magnesium scandium hafnium telluride (Mg₃Sc₆Hf₂Te₁₆) (space group R3m) by r²SCAN+rVV10 → modulus of rigidity (G) 16 GPa, Young's modulus E 43 GPa
BiPtI (space group P4/nmm) by r²SCAN+rVV10 → modulus of rigidity (G) 19 GPa, Young's modulus E 49 GPa
titanium silicide (Ti₂Si) (space group Fddd) by DFT (r2SCAN) → modulus of rigidity (G) 107 GPa, Young's modulus E 257 GPa
calcium chromium oxide (CaCrO₃) (space group Pnma) by DFT (r2SCAN) → modulus of rigidity (G) 109 GPa, Young's modulus E 276 GPa
NbIr₃Ga₂ intermetallic (space group C2/m) by DFT (PBEsol) → modulus of rigidity (G) 130 GPa, Young's modulus E 327 GPa
CsRbCa2HfNb2O10 (space group P21) by DFT (r2SCAN) → modulus of rigidity (G) 40 GPa, Young's modulus E 100 GPa
magnesium phosphide (MgP₂) (space group P4₁2₁2) by DFT (r2SCAN) → modulus of rigidity (G) 25 GPa, Young's modulus E 65 GPa
Co4ZnB4 (space group Immm) by DFT (r2SCAN) → modulus of rigidity (G) 119 GPa, Young's modulus E 304 GPa
Ba5Ag6C32 (space group P2/m) by r²SCAN+rVV10 → modulus of rigidity (G) 60 GPa, Young's modulus E 148 GPa
CdHg₃K₄Rb₄Te₄ (space group P4mm) by r²SCAN+rVV10 → modulus of rigidity (G) 10 GPa, Young's modulus E 25 GPa
Sc₃C₂F (space group Cmcm) by DFT (PBEsol) → modulus of rigidity (G) 107 GPa, Young's modulus E 255 GPa
thulium platinum antimonide (TmPt₉Sb₂) (space group P3̄m1) by DFT (r2SCAN) → modulus of rigidity (G) 39 GPa, Young's modulus E 109 GPa
Al₂MgSi₂O₈ (space group Cmce) by DFT (r2SCAN) → modulus of rigidity (G) 126 GPa, Young's modulus E 310 GPa
Co₇Pt₃ intermetallic (space group C2/m) by DFT (r2SCAN) → modulus of rigidity (G) 95 GPa, Young's modulus E 247 GPa
SnO₂ (stannic oxide) (space group P3̄m1) by r²SCAN+rVV10 → modulus of rigidity (G) 41 GPa, Young's modulus E 104 GPa; vs expt.: SnO2 (P42/mnm): Young's modulus 236 GPa (298 K); SnO2 (rutile, P42/mnm): shear modulus 101.8 GPa
V₆Al₄MgLiO₁₆ (space group C222₁) by DFT (r2SCAN) → modulus of rigidity (G) 94 GPa, Young's modulus E 242 GPa